Computed values

At the DFT-PBEsol level, Sr₂AuBiO₆ (C2/m) (remark: doubtful) shows a mean electron mass of 0.68 m_e.